Calculations on AgCu2Sn (F-43m) with RPBE yield a DOS near EF (about ±0.2 eV) of 0.221 states/eV per atom and a Fermi-surface average of vF of 12.13 10⁵ m/s.